Computed values

At the TASK on r2SCAN geometries level, Sn_Ti-doped TiO₂ anatase (I41/amd) at 3.12% Ti-site occupancy (9.1×10^20 cm^-3) (periodic dopants in the neutral charge state, lattice vectors of the r2SCAN-relaxed undoped host, spin-orbit effects omitted) (remark: not checked against measurements) shows a conduction band velocity renormalization v/v_undoped at the nominal Fermi level for one electron per dopant (corrected for Brillouin-zone folding) of 0.98, a spectral weight of the unfolded conduction band at the level corresponding to one electron per dopant of 90 %, a Sn character of the CB (at EF for 1 e⁻ per dopant) of 0.0 % and a projected weight of the undoped conduction band on the atom to be replaced, at the level one electron per dopant would reach of 3.0 %.
At the LAK on r2SCAN geometries level, InP (space group F-43m) doped with 6.1×10²⁰ cm⁻³ Sb occupying 3.12% of the P sublattice (periodic doping, neutral charge state, lattice vectors held at pristine r2SCAN+rVV10 values, SOC off) (remark: not checked against measurements) shows a conduction band velocity renormalization v/v_undoped at the nominal Fermi level for one electron per dopant (corrected for Brillouin-zone folding) of 1.01, a spectral weight of the unfolded conduction band at the level corresponding to one electron per dopant of 96 %, a Sb character of the CB (at EF for 1 e⁻ per dopant) of 0.8 % and a projected weight of the undoped conduction band on the atom to be replaced, at the level one electron per dopant would reach of 1.3 %.
According to HSE06 on r2SCAN geometries, F-43m BAs with [Ge_B] = 2.3×10²¹ cm⁻³ (6.25% of B sites) (periodic dopants in the neutral charge state, lattice vectors of the r2SCAN-relaxed undoped host, spin-orbit effects omitted) (remark: not checked against measurements) has a band velocity at the Fermi surface normalized to the undoped band's (corrected for the dopant array's band folding) of 1.02, a spectral weight of the unfolded band at the Fermi surface of 88 %, a site-projected band weight on Ge (Fermi surface) of 9.9 % and a site-projected band weight at the Fermi surface (replaced atom, before doping) of 2.8 %.
At the HSE06 on r2SCAN geometries level, F-43m GaP with [S_P] = 1.5×10²¹ cm⁻³ (6.25% of P sites) (periodic dopants in the neutral charge state, lattice vectors of the r2SCAN-relaxed undoped host, spin-orbit effects omitted) (remark: not checked against measurements) shows a band velocity at the Fermi surface normalized to the undoped band's (corrected for the dopant array's band folding) of 0.99, a spectral weight of the unfolded band at the Fermi surface of 86 %, a site-projected band weight on S (Fermi surface) of 5.2 % and a site-projected band weight at the Fermi surface (replaced atom, before doping) of 2.4 %.
At the TASK on r2SCAN geometries level, SiGe (space group F-43m) doped with 3.7×10²⁰ cm⁻³ Pb occupying 1.56% of the Si sublattice (ordered-alloy model without spin-orbit coupling, periodic arrangement of neutral dopant atoms, undoped bulk r2SCAN cell dimensions) (remark: not checked against measurements) shows a conduction band velocity renormalization v/v_undoped at the nominal Fermi level for one electron per dopant (corrected for Brillouin-zone folding) of 0.99, a spectral weight of the unfolded conduction band at the level corresponding to one electron per dopant of 97 %, a Pb character of the CB (at EF for 1 e⁻ per dopant) of 1.0 % and a projected weight of the undoped conduction band on the atom to be replaced, at the level one electron per dopant would reach of 0.7 %.
At the LAK on r2SCAN geometries level, P6_3mc GaN with a substitutional Hf_Ga concentration of 6.1×10²⁰ cm⁻³ (1.39% of Ga sites) (periodic dopants in the neutral charge state, lattice vectors of the r2SCAN-relaxed undoped host, spin-orbit effects omitted) (remark: not checked against measurements) shows a band velocity at the Fermi surface normalized to the undoped band's (corrected for the dopant array's band folding) of 0.99, a spectral weight of the unfolded band at the Fermi surface of 98 %, a site-projected band weight on Hf (Fermi surface) of 0.7 % and a site-projected band weight at the Fermi surface (replaced atom, before doping) of 0.5 %.
According to LAK on r2SCAN geometries, MgZnO₂, Pmc2₁ phase, with 6.25% of O replaced by F (2.6 × 10^21 cm^-3) (ordered alloy, periodic array of neutral dopants, site beside 2 Mg and 2 Zn, at the undoped r2SCAN lattice, site symmetry m, no spin-orbit coupling) (remark: not checked against measurements; another form is close in energy, and other methods may prefer it) has a band velocity at the Fermi surface normalized to the undoped band's (corrected for the dopant array's band folding) of 0.99, a spectral weight of the unfolded band at the Fermi surface of 94 %, a site-projected band weight on F (Fermi surface) of 2.8 % and a site-projected band weight at the Fermi surface (replaced atom, before doping) of 3.5 %.
At the LAK on r2SCAN geometries level, F-43m AlAs with [Te_As] = 1.4×10²¹ cm⁻³ (6.25% of As sites) (periodic dopants in the neutral charge state, lattice vectors of the r2SCAN-relaxed undoped host, spin-orbit effects omitted) (remark: not checked against measurements) shows a band velocity at the Fermi surface normalized to the undoped band's (corrected for the dopant array's band folding) of 1.01, a spectral weight of the unfolded band at the Fermi surface of 97 %, a site-projected band weight on Te (Fermi surface) of 5.4 % and a site-projected band weight at the Fermi surface (replaced atom, before doping) of 2.2 %.
At the LAK on r2SCAN geometries level, heavily oxygen-doped AlN (P63mc, 6.25% of the nitrogen replaced, 3.0×10²¹ dopant atoms/cm³) (periodic dopants in the neutral charge state, lattice vectors of the r2SCAN-relaxed undoped host, spin-orbit effects omitted) (remark: not checked against measurements) shows a band velocity at the Fermi surface normalized to the undoped band's (corrected for the dopant array's band folding) of 0.98, a spectral weight of the unfolded band at the Fermi surface of 87 %, a site-projected band weight on O (Fermi surface) of 5.2 % and a site-projected band weight at the Fermi surface (replaced atom, before doping) of 1.1 %.
According to TASK on r2SCAN geometries, BP (space group F-43m) doped with 6.7×10²⁰ cm⁻³ Be occupying 1.56% of the B sublattice (periodic dopants in the neutral charge state, lattice vectors of the r2SCAN-relaxed undoped host, spin-orbit effects omitted) (remark: not checked against measurements) has a band velocity at the Fermi surface normalized to the undoped band's (corrected for the dopant array's band folding) of 0.97, a spectral weight of the unfolded band at the Fermi surface of 91 %, a site-projected band weight on Be (Fermi surface) of 2.2 % and a site-projected band weight at the Fermi surface (replaced atom, before doping) of 0.7 %.
At the HSE06 on r2SCAN geometries level, MgZnO₂, Pmc2₁ phase, with 6.25% of Zn replaced by Ta (1.3 × 10^21 cm^-3) (ordered alloy, periodic neutral dopants, undoped r2SCAN lattice parameters, site sym. m, w/o SOC) (remark: not checked against measurements; another form is close in energy, and other methods may prefer it; its carriers are neither clearly free nor bound) shows a conduction band velocity renormalization v/v_undoped at the nominal Fermi level for one electron per dopant (corrected for Brillouin-zone folding) of 0.84, a spectral weight of the unfolded conduction band at the level corresponding to one electron per dopant of 67 %, a Ta character of the CB (at EF for 1 e⁻ per dopant) of 13 % and a projected weight of the undoped conduction band on the atom to be replaced, at the level one electron per dopant would reach of 1.9 %.
At the LAK on r2SCAN+rVV10 geometries level, Sb-doped 2H-MoTe₂ (P63/mmc, 6.25% of Te sites substituted, 1.6×10²¹ cm⁻³) (periodically doped bulk layered solid, neutral dopants, cell held at the pristine r2SCAN+rVV10 size and shape, no spin-orbit interaction) (remark: not checked against measurements; its carriers are neither clearly free nor bound) shows a band velocity ratio to the undoped crystal, valence band, unfolded from the dopant superlattice, at the one-hole-per-dopant level of 0.82, a Bloch spectral weight retained by the unfolded valence band at the level corresponding to one hole per dopant of 55 %, a Sb contribution to the valence band at the one-hole-per-dopant level of 8.2 % and a replaced-atom fraction of the undoped host valence band at the level that one hole per dopant would reach of 1.2 %.
At the HSE06 on r2SCAN geometries level, heavily selenium-doped AlN (P63mc, 2.78% of the nitrogen replaced, 1.3×10²¹ dopant atoms/cm³) (neutral dopant superlattice, lattice fixed at the undoped r2SCAN value, Cs site, without SOC) (remark: not checked against measurements) shows a conduction band velocity renormalization v/v_undoped at the nominal Fermi level for one electron per dopant (corrected for Brillouin-zone folding) of 0.93, a spectral weight of the unfolded conduction band at the level corresponding to one electron per dopant of 77 %, a Se character of the CB (at EF for 1 e⁻ per dopant) of 1.7 % and a projected weight of the undoped conduction band on the atom to be replaced, at the level one electron per dopant would reach of 0.9 %.
At the r²SCAN level, F-doped cubic SrTiO₃ (Pm-3m) with 2.08% of the O sites substituted (1.0×10²¹ cm⁻³) (periodic dopants in the neutral charge state, lattice vectors of the r2SCAN-relaxed undoped host, spin-orbit effects omitted) (remark: not checked against measurements; forms that distort the whole host were lower) shows a band velocity at the Fermi surface normalized to the undoped band's (corrected for the dopant array's band folding) of 0.97, a spectral weight of the unfolded band at the Fermi surface of 98 %, a site-projected band weight on F (Fermi surface) of 0.0 % and a site-projected band weight at the Fermi surface (replaced atom, before doping) of 0.0 %.
According to HSE06 on r2SCAN geometries, F-43m AlSb with [Te_Sb] = 1.1×10²¹ cm⁻³ (6.25% of Sb sites) (periodic doping, neutral charge state, lattice vectors held at pristine r2SCAN+rVV10 values, SOC off) (remark: not checked against measurements) has a band velocity at the Fermi surface normalized to the undoped band's (corrected for the dopant array's band folding) of 0.99, a spectral weight of the unfolded band at the Fermi surface of 95 %, a site-projected band weight on Te (Fermi surface) of 5.6 % and a site-projected band weight at the Fermi surface (replaced atom, before doping) of 3.4 %.
According to TASK on r2SCAN+rVV10 geometries, γ-InSe (R3m) with Zn on 2% of the In sites (3.4×10²⁰ cm⁻³) (bulk layered crystal, periodic array of neutral dopants, site beside 3 Se and 1 In (in its layer's lower half, along z), at the undoped r2SCAN+rVV10 lattice, site symmetry 3m, no spin-orbit coupling) (remark: not checked against measurements; another form is close in energy, and other methods may prefer it) has a band velocity at the Fermi surface normalized to the undoped band's (corrected for the dopant array's band folding) of 0.96, a spectral weight of the unfolded band at the Fermi surface of 80 %, a site-projected band weight on Zn (Fermi surface) of 2.9 % and a site-projected band weight at the Fermi surface (replaced atom, before doping) of 0.5 %.
According to TASK on r2SCAN geometries, Si3Ge (P-4m2) with In on 3.12% of the Ge sites (3.8×10²⁰ cm⁻³) (ordered alloy, periodic array of neutral dopants, at the undoped r2SCAN lattice, no spin-orbit coupling) (remark: not checked against measurements) has a band velocity at the Fermi surface normalized to the undoped band's (corrected for the dopant array's band folding) of 0.93, a spectral weight of the unfolded band at the Fermi surface of 78 %, a site-projected band weight on In (Fermi surface) of 7.0 % and a site-projected band weight at the Fermi surface (replaced atom, before doping) of 1.1 %.
According to LAK on r2SCAN geometries, Mo-doped MgZnO₂ (Pmc2₁) with 3.12% of the Mg sites replaced by Mo (6.6×10²⁰ cm⁻³) (ordered alloy, periodic array of neutral dopants, at the undoped r2SCAN lattice, site symmetry 1, no spin-orbit coupling) (remark: not checked against measurements; another form is close in energy, and other methods may prefer it) has a band velocity at the Fermi surface normalized to the undoped band's (corrected for the dopant array's band folding) of 0.96, a spectral weight of the unfolded band at the Fermi surface of 95 %, a site-projected band weight on Mo (Fermi surface) of 4.1 % and a site-projected band weight at the Fermi surface (replaced atom, before doping) of 0.3 %.
According to HSE06 on r2SCAN geometries, F-43m AlSb with [Zn_Al] = 1.1×10²¹ cm⁻³ (6.25% of Al sites) (periodic doping, neutral charge state, lattice vectors held at pristine r2SCAN+rVV10 values, SOC off) (remark: not checked against measurements) has a band velocity at the Fermi surface normalized to the undoped band's (corrected for the dopant array's band folding) of 1.02, a spectral weight of the unfolded band at the Fermi surface of 86 %, a site-projected band weight on Zn (Fermi surface) of 2.9 % and a site-projected band weight at the Fermi surface (replaced atom, before doping) of 0.9 %.